Simulation summary

| Compound | Space group | Case | Theory | Remark | Result |
|---|---|---|---|---|---|
| Li4(OH)3Cl | #11 | conduction electrons | r²SCAN + SOC | - | absolute Seebeck coefficient S(T = 600 K) at doping level N = 1e+18 cm⁻³ -520 uV/K; absolute Seebeck coefficient S(T = 600 K) at doping level N = 1e+19 cm⁻³ -324 uV/K; absolute Seebeck coefficient S(T = 600 K) at doping level N = 1e+20 cm⁻³ -144 uV/K |
| zinc-blende InAs | #216 | conduction electrons | r²SCAN + SOC | The undoped crystal's own electrons and holes change the coefficient by 10 μV/K or more up to 10¹⁸ per cm³ at 600 K and up to 10¹⁸ at 900 K, and the second set's often at heavier doping and lower temperature too. Those values hang on the gap, and on giving electrons and holes the same relaxation time. r2SCAN usually makes a gap too narrow. HSE06 gives these bands a gap of 0.32 eV | absolute Seebeck coefficient S(T = 600 K) at doping level N = 1e+18 cm⁻³ -90 uV/K; absolute Seebeck coefficient S(T = 600 K) at doping level N = 1e+19 cm⁻³ -65 uV/K |
| Mg5Te4S | I-4m2 | electrons | r²SCAN + SOC | - | absolute Seebeck coefficient S(T = 600 K) at doping level N = 1e+18 cm⁻³ -431 uV/K; absolute Seebeck coefficient S(T = 600 K) at doping level N = 1e+19 cm⁻³ -241 uV/K; absolute Seebeck coefficient S(T = 600 K) at doping level N = 1e+20 cm⁻³ -96 uV/K |
| NaZn(CO3)(OH) | #7 | p-type carriers | HSE06 + SOC | - | absolute Seebeck coefficient S(T = 600 K) at doping level N = 1e+18 cm⁻³ 796 uV/K; absolute Seebeck coefficient S(T = 600 K) at doping level N = 1e+19 cm⁻³ 598 uV/K; absolute Seebeck coefficient S(T = 600 K) at doping level N = 1e+20 cm⁻³ 400 uV/K; absolute Seebeck coefficient S(T = 600 K) at doping level N = 1e+21 cm⁻³ 206 uV/K |
| Sr2ZrO4 | #55 | p-type carriers | HSE06 + SOC | - | absolute Seebeck coefficient S(T = 600 K) at doping level N = 1e+18 cm⁻³ 760 uV/K; absolute Seebeck coefficient S(T = 600 K) at doping level N = 1e+19 cm⁻³ 562 uV/K; absolute Seebeck coefficient S(T = 600 K) at doping level N = 1e+20 cm⁻³ 365 uV/K; absolute Seebeck coefficient S(T = 600 K) at doping level N = 1e+21 cm⁻³ 178 uV/K |
| LaGeBO5 stillwellite | #144 | conduction electrons | r²SCAN + SOC | - | absolute Seebeck coefficient S(T = 600 K) at doping level N = 1e+18 cm⁻³ -557 uV/K; absolute Seebeck coefficient S(T = 600 K) at doping level N = 1e+19 cm⁻³ -361 uV/K; absolute Seebeck coefficient S(T = 600 K) at doping level N = 1e+20 cm⁻³ -180 uV/K; absolute Seebeck coefficient S(T = 600 K) at doping level N = 1e+21 cm⁻³ -50 uV/K |
| cubic TiP2O7 | #205 | p-type carriers | r²SCAN + SOC | The holes are so heavy that they may hop rather than move in bands, which the calculation assumes | absolute Seebeck coefficient S(T = 600 K) at doping level N = 1e+18 cm⁻³ 836 uV/K; absolute Seebeck coefficient S(T = 600 K) at doping level N = 1e+19 cm⁻³ 638 uV/K; absolute Seebeck coefficient S(T = 600 K) at doping level N = 1e+20 cm⁻³ 440 uV/K; absolute Seebeck coefficient S(T = 600 K) at doping level N = 1e+21 cm⁻³ 240 uV/K |
| SrB12H12 | P31c | electrons | r²SCAN + SOC | - | absolute Seebeck coefficient S(T = 600 K) at doping level N = 1e+18 cm⁻³ -745 uV/K; absolute Seebeck coefficient S(T = 600 K) at doping level N = 1e+19 cm⁻³ -548 uV/K; absolute Seebeck coefficient S(T = 600 K) at doping level N = 1e+20 cm⁻³ -356 uV/K; absolute Seebeck coefficient S(T = 600 K) at doping level N = 1e+21 cm⁻³ -191 uV/K |
| Ca2Ge3O8 | #12 | p-type carriers | HSE06 + SOC | - | absolute Seebeck coefficient S(T = 600 K) at doping level N = 1e+18 cm⁻³ 821 uV/K; absolute Seebeck coefficient S(T = 600 K) at doping level N = 1e+19 cm⁻³ 623 uV/K; absolute Seebeck coefficient S(T = 600 K) at doping level N = 1e+20 cm⁻³ 424 uV/K; absolute Seebeck coefficient S(T = 600 K) at doping level N = 1e+21 cm⁻³ 224 uV/K |
| Ca4MgF10 | I4/m | electrons | HSE06 + SOC | - | absolute Seebeck coefficient S(T = 600 K) at doping level N = 1e+18 cm⁻³ -508 uV/K; absolute Seebeck coefficient S(T = 600 K) at doping level N = 1e+19 cm⁻³ -312 uV/K; absolute Seebeck coefficient S(T = 600 K) at doping level N = 1e+20 cm⁻³ -134 uV/K |
| Ta2NiSe7 | #12 | conduction electrons | HSE06 + SOC | - | absolute Seebeck coefficient S(T = 600 K) at doping level N = 1e+18 cm⁻³ -3 uV/K; absolute Seebeck coefficient S(T = 600 K) at doping level N = 1e+19 cm⁻³ -4 uV/K; absolute Seebeck coefficient S(T = 600 K) at doping level N = 1e+20 cm⁻³ -10 uV/K; absolute Seebeck coefficient S(T = 600 K) at doping level N = 1e+21 cm⁻³ -36 uV/K |
| hexagonal ZnIn2S4 | P-3m1 | holes | HSE06 + SOC | - | absolute Seebeck coefficient S(T = 600 K) at doping level N = 1e+18 cm⁻³ 723 uV/K; absolute Seebeck coefficient S(T = 600 K) at doping level N = 1e+19 cm⁻³ 526 uV/K; absolute Seebeck coefficient S(T = 600 K) at doping level N = 1e+20 cm⁻³ 327 uV/K; absolute Seebeck coefficient S(T = 600 K) at doping level N = 1e+21 cm⁻³ 130 uV/K |
| PtSeO3 | #11 | p-type carriers | r²SCAN + SOC | - | absolute Seebeck coefficient S(T = 600 K) at doping level N = 1e+18 cm⁻³ 771 uV/K; absolute Seebeck coefficient S(T = 600 K) at doping level N = 1e+19 cm⁻³ 573 uV/K; absolute Seebeck coefficient S(T = 600 K) at doping level N = 1e+20 cm⁻³ 376 uV/K; absolute Seebeck coefficient S(T = 600 K) at doping level N = 1e+21 cm⁻³ 188 uV/K |
| YAlTiO5 | #55 | p-type carriers | HSE06 + SOC | The holes are so heavy that they may hop rather than move in bands, which the calculation assumes | absolute Seebeck coefficient S(T = 600 K) at doping level N = 1e+18 cm⁻³ 825 uV/K; absolute Seebeck coefficient S(T = 600 K) at doping level N = 1e+19 cm⁻³ 627 uV/K; absolute Seebeck coefficient S(T = 600 K) at doping level N = 1e+20 cm⁻³ 428 uV/K; absolute Seebeck coefficient S(T = 600 K) at doping level N = 1e+21 cm⁻³ 231 uV/K |
| RbLuS2 | #166 | p-type carriers | r²SCAN + SOC | - | absolute Seebeck coefficient S(T = 600 K) at doping level N = 1e+18 cm⁻³ 631 uV/K; absolute Seebeck coefficient S(T = 600 K) at doping level N = 1e+19 cm⁻³ 434 uV/K; absolute Seebeck coefficient S(T = 600 K) at doping level N = 1e+20 cm⁻³ 247 uV/K; absolute Seebeck coefficient S(T = 600 K) at doping level N = 1e+21 cm⁻³ 91 uV/K |
| Mg2CdSeS2 | #36 | p-type carriers | r²SCAN + SOC | - | absolute Seebeck coefficient S(T = 600 K) at doping level N = 1e+18 cm⁻³ 728 uV/K; absolute Seebeck coefficient S(T = 600 K) at doping level N = 1e+19 cm⁻³ 530 uV/K; absolute Seebeck coefficient S(T = 600 K) at doping level N = 1e+20 cm⁻³ 335 uV/K; absolute Seebeck coefficient S(T = 600 K) at doping level N = 1e+21 cm⁻³ 162 uV/K |
| Au2P3 | #12 | conduction electrons | HSE06 + SOC | - | absolute Seebeck coefficient S(T = 600 K) at doping level N = 1e+18 cm⁻³ -19 uV/K; absolute Seebeck coefficient S(T = 600 K) at doping level N = 1e+19 cm⁻³ -42 uV/K; absolute Seebeck coefficient S(T = 600 K) at doping level N = 1e+20 cm⁻³ -52 uV/K |
| AgRhSe2 | #166 | p-type carriers | r²SCAN + SOC | The undoped crystal's own electrons and holes change the coefficient by 10 μV/K or more up to 10¹⁸ per cm³ at 300 K, up to 10²⁰ at 600 K and up to 10²⁰ at 900 K, and the second set's often at heavier doping and lower temperature too. Those values, of which some even have their sign reversed, hang on the gap, and on giving electrons and holes the same relaxation time. r2SCAN usually makes a gap too narrow. HSE06 gives these bands a gap of 0.70 eV | absolute Seebeck coefficient S(T = 600 K) at doping level N = 1e+18 cm⁻³ -280 uV/K; absolute Seebeck coefficient S(T = 600 K) at doping level N = 1e+19 cm⁻³ -99 uV/K; absolute Seebeck coefficient S(T = 600 K) at doping level N = 1e+20 cm⁻³ 285 uV/K; absolute Seebeck coefficient S(T = 600 K) at doping level N = 1e+21 cm⁻³ 126 uV/K |
| La2MgO4 | #139 | conduction electrons | r²SCAN + SOC | - | absolute Seebeck coefficient S(T = 600 K) at doping level N = 1e+18 cm⁻³ -513 uV/K; absolute Seebeck coefficient S(T = 600 K) at doping level N = 1e+19 cm⁻³ -317 uV/K; absolute Seebeck coefficient S(T = 600 K) at doping level N = 1e+20 cm⁻³ -138 uV/K |
| Zn3TeS2 | #9 | p-type carriers | r²SCAN + SOC | - | absolute Seebeck coefficient S(T = 600 K) at doping level N = 1e+18 cm⁻³ 600 uV/K; absolute Seebeck coefficient S(T = 600 K) at doping level N = 1e+19 cm⁻³ 404 uV/K; absolute Seebeck coefficient S(T = 600 K) at doping level N = 1e+20 cm⁻³ 225 uV/K; absolute Seebeck coefficient S(T = 600 K) at doping level N = 1e+21 cm⁻³ 90 uV/K |
| SrSi7N10 | #7 | conduction electrons | r²SCAN + SOC | - | absolute Seebeck coefficient S(T = 600 K) at doping level N = 1e+18 cm⁻³ -488 uV/K; absolute Seebeck coefficient S(T = 600 K) at doping level N = 1e+19 cm⁻³ -293 uV/K; absolute Seebeck coefficient S(T = 600 K) at doping level N = 1e+20 cm⁻³ -122 uV/K; absolute Seebeck coefficient S(T = 600 K) at doping level N = 1e+21 cm⁻³ -52 uV/K |
| Pu2C3-type Y2C3 | - | p-type carriers | HSE06 + SOC | - | absolute Seebeck coefficient S(T = 600 K) at doping level N = 1e+18 cm⁻³ -7 uV/K; absolute Seebeck coefficient S(T = 600 K) at doping level N = 1e+19 cm⁻³ -6 uV/K; absolute Seebeck coefficient S(T = 600 K) at doping level N = 1e+20 cm⁻³ -1 uV/K; absolute Seebeck coefficient S(T = 600 K) at doping level N = 1e+21 cm⁻³ 41 uV/K |
| PtGeS | #29 | p-type carriers | r²SCAN + SOC | The undoped crystal's own electrons and holes change the coefficient by 10 μV/K or more up to 10¹⁸ per cm³ at 900 K, and the second set's often at heavier doping and lower temperature too. Those values hang on the gap, and on giving electrons and holes the same relaxation time. r2SCAN usually makes a gap too narrow. HSE06 gives these bands a gap of 1.39 eV | absolute Seebeck coefficient S(T = 600 K) at doping level N = 1e+18 cm⁻³ 674 uV/K; absolute Seebeck coefficient S(T = 600 K) at doping level N = 1e+19 cm⁻³ 477 uV/K; absolute Seebeck coefficient S(T = 600 K) at doping level N = 1e+20 cm⁻³ 285 uV/K; absolute Seebeck coefficient S(T = 600 K) at doping level N = 1e+21 cm⁻³ 118 uV/K |
| rhombohedral CsGeBr3 | - | conduction electrons | r²SCAN + SOC | - | absolute Seebeck coefficient S(T = 600 K) at doping level N = 1e+18 cm⁻³ -505 uV/K; absolute Seebeck coefficient S(T = 600 K) at doping level N = 1e+19 cm⁻³ -318 uV/K; absolute Seebeck coefficient S(T = 600 K) at doping level N = 1e+20 cm⁻³ -179 uV/K; absolute Seebeck coefficient S(T = 600 K) at doping level N = 1e+21 cm⁻³ -80 uV/K |